Calculated properties

When Cr(SO4)F (C2/c) is calculated with r2SCAN+U, the calculated smallest valence-to-conduction band separation at the same k-point is 3.42 eV.
When Sr2MnAlO5 (Pnma) is calculated with r2SCAN+U, the calculated smallest valence-to-conduction band separation at the same k-point is 1.61 eV.
We ran PBEsol on KHgAu(CN)3 (C2/m) and found that its cell volume per atom is 20 Å3/atom.
We ran r2SCAN+rVV10 on LuBiV2O8 (I-4m2) and found that its E_form is -2.7 eV atom⁻¹.
We ran r2SCAN on NiCoAl2S4 (I-4) and found that its net magnetization is 0.4 μ_B/atom.
We ran PBE on BaGeF6 (R-3m) and found that its ρ is 2.43 g/cm³, its decomposition energy ΔEd (compound minus competing phases) is 175 meV per atom and its E_coh is 4.47 eV atom⁻¹.
We ran r2SCAN+rVV10 on BiGaO3 (R3c) and found that its ρ is 9.09 g/cm³ and its E_coh is 4.55 eV atom⁻¹.
When BaYO(BO3) (P-6) is calculated with HSE06, the calculated smallest valence-to-conduction band separation at the same k-point is 5.54 eV.